| Formula | Symmetry | System | Theory | Result |
|---|---|---|---|---|
| SrCO3 | C2/m | - | MS-PBEl | calculated VBM–CBM gap 4.93 eV |
| Li3MoO3F3 | R3 | at 6 GPa | r2SCAN | cell volume per atom 9.4 Å³/atom |
| Co2Al3Si | Pn-3m | - | r2SCAN | density of states N(E) averaged over approximately E_F ± 0.4 eV 0.607 states/eV per atom; shear modulus (VRH average) 56.32 GPa; VRH Young's modulus 149.2 GPa; highest Gamma-point phonon wavenumber of the calculated cell 367.9 cm-1; enthalpy of mixing ΔH_mix from the Fm-3m end members CoSi2 and CoAl2 -12.43 meV atom⁻¹; Poisson's ratio from the Hill-averaged bulk and shear moduli 0.325 |
| Y3Ru2In | P4/mmm | - | GAM | cell volume per atom 22.5 Å³/atom |
| Ag4Cu | Fmmm | - | HSE12s | cell volume per atom 16.8 Å³/atom |
| ZrTiRu | I4mm | - | PET-OMat-S (machine-learned potential) | cell volume per atom 17.3 Å³/atom |
| Zr4WCr | P4/mmm | on the lattice of Ta4WCr | BLYP | density of states N(E) averaged over approximately E_F ± 0.2 eV 1.304 states/eV per atom; degree of spin polarisation around E_F -6.68 %; maximum site-projected spin moment 0.675 Bohr magnetons |
| In2Al5As4P3 | R3m | -1% biaxial strain in the (0001) plane | PBEsol | cell volume per atom 22.8 Å³/atom |